compound & space group & system & functional & remark & result \\
\hline
MoSeTe & - & free-standing 2D crystal, biaxial strain ε$_∥$ = +1.2% & DFT (PBEsol) & - & energy relative to the unstrained structure 3.376 meV/atom; mean in-plane 2D stress (positive = tensile) 1.440 N/m \\
β-Y2Si2O7 & C2/m & +3.38% shear strain between [010] and [100] & DFT (PBEsol) & doubtful: it includes the strain energy of another functional's geometry & energy relative to the unstrained structure 2.399 meV/atom \\
half-Heusler TiCoSb & F-43m & +2.4% uniaxial strain along [110] & LAK & - & energy relative to the unstrained structure 6.166 meV/atom; tension-positive uniaxial stress 4.782 GPa \\
ZnCd$_2$SeTe$_2$ & No. 156 & biaxially strained by +0.8% in the (10$\bar{1}$0) plane & DFT (PBE) & doubtful: it includes the strain energy of another functional's geometry & energy relative to the unstrained structure -2.437 meV/atom \\